formula & functional & remark & result \\
\hline
amorphous Sn$_{0.54}$Zr$_{0.29}$Zn$_{0.1}$Ga$_{0.07}$O$_{x}$ & r2SCAN meta-GGA & a learned potential made the glass & static dielectric constant 15.306 \\
amorphous Sn76Zn13Ge11 oxide & r²SCAN+rVV10 & a learned potential made the glass & density 6.31 g/cm³ \\